Simulation summary

When orthorhombic Sr2Sn (#62) (start: HSE06) is calculated with G0W0@HSE06, the lowest direct HSE06+G0W0 bandgap is 0.79 eV and the excess of the smallest direct quasiparticle bandgap over the fundamental one in one-shot GW from HSE06 is 0.00 eV.
We ran r²SCAN on a neutral missing aluminum atom in orthorhombic Y2Ag5Al5 (#47) and found that its total magnetic moment change ΔM upon vacancy formation is 0.00 μ_B.
We ran r²SCAN on fluorine at an interstitial site in hexagonal Mn3Sn2Ge (#191) and found that its F binding energy (one added atom) is 2.83 eV, its ΔV on adding one F atom is 3.5 Å³ and its net spin moment change of the simulation cell after inserting one fluorine atom is 0.38 μ_B.
When tetragonal CoTaO4 (#109) (no spin) is calculated with r2SCAN+rVV10, the V/N is 10.2 Å3/atom.
We ran r²SCAN on monoclinic GeVTe6 (#12) and found that its mass density is 5.93 g cm⁻³, its energy above the convex hull of competing phases is 34 meV per atom and its cohesive energy (E_coh) is 2.96 eV per atom.
We ran r2SCAN+rVV10 on RbScBr3 (P63/mmc) and found that its calculated E_g is 0.00 eV.
We ran the study of adsorption in HSE06+D4 (starting from r2SCAN's structures) on the (10-1) face of triclinic Mg4ZrN4 (#2) and found that its S adsorption energy (HSE06+D4) is -1.44 eV.
When the (211) surface of Os2NbGa (Fm-3m) is calculated with r²SCAN, the work function φ is 4.25 eV.
We ran r2SCAN+rVV10 on orthorhombic Li4BaMg2 (#65) and found that its bulk modulus K is 16 GPa.
We ran r²SCAN on orthorhombic ZrMnNi (#38) and found that its particle elongation (Gibbs–Wulff construction) is 1.03, its flatness of the crystal's equilibrium form is 1.04, its area-averaged γ of the equilibrium crystal shape (ECS) is 2.02 J m⁻², its ΔE_f (5 nm particle) is -0.059 eV per atom and its particle sphericity from the Wulff construction is 0.97.
When the (110) face of tetragonal NaGaGeS4 (#82) (atoms: as cut) is calculated with HSE06, as a correction to r2SCAN+rVV10 (remark: from the mean of two faces 0.7 eV apart), the ionization potential from the HSE06 hybrid functional is 6.92 eV and the depth of the HSE06 conduction band minimum below the vacuum level is 2.98 eV.
We ran r2SCAN+rVV10 on tetragonal BaCuTe2 (#129) and found that its heat of formation is -1.08 eV per atom.
When tetragonal MgHf4N5 (#87) is calculated with r²SCAN, the V/N is 11.3 Å3/atom.
When hexagonal LiCuGa (#194) is calculated with r²SCAN, the V/N is 13.6 Å3/atom.
We ran r2SCAN+rVV10 on ZrSi2-type HfGe2 and found that its bulk modulus K is 125 GPa.
We ran r2SCAN+rVV10 on the (111) face of orthorhombic K2SnTe3 (#64) and found that its surface energy σ is 0.36 J m⁻².
When rhombohedral NaSmTe2 (#166) is calculated with r²SCAN, the bulk modulus K is 31 GPa.
We ran r2SCAN+U on the (010) face of monoclinic Fe7Ti3O15 (#9) and found that its E_ad of CO on a metal(loid) cation is -0.70 eV.
We ran HSE on orthorhombic Li2SiO3 (#36) and found that its calculated smallest direct gap is 7.49 eV.
When HfZr3O8 (P1) is calculated with r²SCAN, the heat of formation is -3.76 eV per atom.
We ran r²SCAN on Ca2Pt9Ge3 (C2/c) and found that its V/N is 16.7 Å3/atom.
When the (301) face of tetragonal Th2Cu2Sn (#127) is calculated with r²SCAN, the surface energy σ is 1.26 J m⁻².
We ran r²SCAN on MgIr2Si (P4/mmm) and found that its bulk modulus K is 191 GPa.
When tetragonal Na8Sr (#139) is calculated with r²SCAN, the net magnetic moment μ is 0.00 μB per atom.
When cubic Nb2Ir6B (#225) is calculated with r²SCAN, the shear elastic modulus is 123 GPa and the Young's modulus of elasticity is 328 GPa.
When the (001) face of tetragonal Cu2CdSiSe4 (#121) is calculated with the study of adsorption in HSE06 (starting from r2SCAN's structures), the E_ads(C) from HSE06 is 5.03 eV.
We ran r²SCAN on the (10-12) face of hexagonal ZrBeSi (#194) (remark: on (10−12)) and found that its H2 dissociation barrier starting from the gas-phase molecule at the r2SCAN level is 0 eV.
We ran DD-r2SCANH on orthorhombic CaSc2O4 (#62) and found that its E_g^dir − E_g (DD-r2SCANH) is 0.00 eV.
We ran r²SCAN on the (151) surface of TaNi5 (Cmmm) (no spin) and found that its surface energy σ is 2.55 J m⁻².
We ran r²SCAN on the (011) face of orthorhombic Sc5As2S (#62) (remark: on (011), with the saddle 0.28 eV below the gas) and found that its H2 dissociation barrier starting from the gas-phase molecule at the r2SCAN level is 0 eV.
When xenotime-type LuPO4 is calculated with G0W0@r2SCAN, before the exciton, the calculated QP gap E_g (G₀W₀, no e–h interaction) is 9.23 eV.
When tetragonal Mo2Si (#140) is calculated with r²SCAN, the mass density is 8.44 g cm⁻³, the energy above the convex hull of competing phases is 60 meV per atom, the cohesive energy (E_coh) is 5.61 eV per atom and the DOS at the Fermi level is 0.73 per eV per atom.